Formula  Case  Functional  Remark  Result
the reaction H2* → 2 H* on Mo(321) precovered with 2.4 acac per nm²  1.67 nm² cell, acac: acetylacetonate  r²SCAN+rVV10//rev-vdW-DF2  the same calculation in rev-vdW-DF2 missed its lab check on clean surfaces' barriers  reverse activation barrier from the separately adsorbed products 1.37 eV; energy of the transition state relative to the gas-phase reactant -0.43 eV
dissociation of adsorbed Si$_2$H$_6$ into 2 adsorbed SiH$_3$ on Ru(10-15) at a Si precoverage of 5.9 nm⁻²  slab area 1.35 × 10⁻¹⁴ cm² per cell  r²SCAN+rVV10//rev-vdW-DF2  the same calculation in rev-vdW-DF2 missed its lab check on clean surfaces' barriers  reverse activation barrier from the separately adsorbed products 2.09 eV; energy of the transition state relative to the gas-phase reactant -3.59 eV
the reaction H2O2* → OOH* + H* on Ir(111) precovered with 1.9 (MeCp) per nm²  1.61 nm² cell  r²SCAN+rVV10//rev-vdW-DF2  the same calculation in rev-vdW-DF2 missed its lab check on clean surfaces' barriers; an adsorbed state may be short-lived  reverse activation barrier from the separately adsorbed products 0.78 eV
reaction Si$_2$H$_6$* → 2 SiH$_3$* on Co/Si-terminated CoSi(100) precovered with 3.4 CH$_2$CHCH$_2$ per nm²  slab area 1.17 × 10⁻¹⁴ cm² per cell  r²SCAN+rVV10//rev-vdW-DF2  the same calculation in rev-vdW-DF2 missed its lab check on clean surfaces' barriers; the layer rearranges into a higher form than its reference, and a lower one may exist; only an estimate, as no saddle converged; the slab's lower magnetic state isn't used  reverse activation barrier from the separately adsorbed products 1.21 eV; energy of the transition state relative to the gas-phase reactant -1.10 eV; energy of the transition state less that on the clean surface, both relative to the gas 0.96 eV
reaction Si2H6* + Cl* → SiH3SiH2* + HCl* on Ni-terminated δ-Ni2Si(100) (axes b < a < c) precovered with 5.7 Cl per nm²  slab area 1.05 × 10⁻¹⁴ cm² per cell  optB88-vdW//rev-vdW-DF2  the same calculation in rev-vdW-DF2 missed its lab check on clean surfaces' barriers; an adsorbed state may be short-lived; the layer rearranges into a higher form than its reference, and a lower one may exist; an adsorbate has partly split  reverse activation barrier from the separately adsorbed products 1.38 eV
elementary step SiH$_2$I$_2$* → SiH$_2$I* + I* on Si-terminated WSi$_2$(112) (tetragonal phase) at an initial I* coverage of 5.6 nm⁻²  slab area 1.24 × 10⁻¹⁴ cm² per cell  optB88-vdW//rev-vdW-DF2  the same calculation in rev-vdW-DF2 missed its lab check on clean surfaces' barriers; the surface itself rearranges; the layer rearranges into a higher form than its reference, and a lower one may exist; an adsorbed state may be short-lived; the layer has a lower arrangement that the search missed; may include a further rebuilding of the surface  reverse activation barrier from the separately adsorbed products 1.30 eV
chlorine transfer to the surface (NiCl$_2$* → NiCl* + Cl*) on Si-terminated NiSi$_2$(111) with an initial Si adatom density of 15.6 nm⁻²  slab area 1.15 × 10⁻¹⁴ cm² per cell  RPBE//rev-vdW-DF2  an adsorbed state may be short-lived  reverse activation barrier from the separately adsorbed products 0.45 eV
reaction CuCl* → Cu* + Cl* on Al-terminated θ-CuAl2(001) precovered with 19.2 H per nm²  slab area 1.46 × 10⁻¹⁴ cm² per cell  optB88-vdW//rev-vdW-DF2  the same calculation in rev-vdW-DF2 missed its lab check on clean surfaces' barriers; the surface itself rearranges; the barrier may be too high, as the path starts above the reactants' lowest state; the saddle has no imaginary mode on a rigid slab; the layer rearranges into a higher form than its reference, and a lower one may exist; the saddle is mainly another motion than the bond's breaking  reverse activation barrier from the separately adsorbed products 0.60 eV
reaction SiH$_3$Cl* → SiH$_2$Cl* + H* on Ru/Si-terminated CsCl-type RuSi(110) precovered with 14.4 Si per nm²  slab area 0.97 × 10⁻¹⁴ cm² per cell  optB88-vdW//rev-vdW-DF2  the same calculation in rev-vdW-DF2 missed its lab check on clean surfaces' barriers; the surface itself rearranges  reverse activation barrier from the separately adsorbed products 1.35 eV
the reaction O3* → O2* + O* on Rh(211) precovered with 1.7 hfac per nm²  1.78 nm² cell, hfac: hexafluoroacetylacetonate  optB88-vdW//rev-vdW-DF2  the same calculation in rev-vdW-DF2 missed its lab check on clean surfaces' barriers; the layer has a lower arrangement that the search missed; the search may have missed a lower arrangement of the layer  reverse activation barrier from the separately adsorbed products 2.65 eV; energy of the transition state relative to the gas-phase reactant -3.11 eV
the reaction SiH2Cl2* → SiH2Cl* + Cl* on Si-terminated MnP-type RhSi(011) (axes b < a < c) precovered with 8.8 Cl per nm²  1.58 nm² cell  r²SCAN+rVV10//rev-vdW-DF2  the same calculation in rev-vdW-DF2 missed its lab check on clean surfaces' barriers; the layer rearranges into a higher form than its reference, and a lower one may exist; an adsorbed state may be short-lived  reverse activation barrier from the separately adsorbed products 1.94 eV
reaction Si2H6* + F* → SiH3SiH2* + HF* on Si-terminated IrSi(011) (axes b < a < c) precovered with 5.1 F per nm²  slab area 1.57 × 10⁻¹⁴ cm² per cell  optB88-vdW//rev-vdW-DF2  the same calculation in rev-vdW-DF2 missed its lab check on clean surfaces' barriers; a bond is so stretched that an adsorbate may be little more than its pieces; the barrier may be too high, as the path starts above the reactants' lowest state; the saddle has no imaginary mode on a rigid slab; DFT didn't follow the whole path  reverse activation barrier from the separately adsorbed products 1.84 eV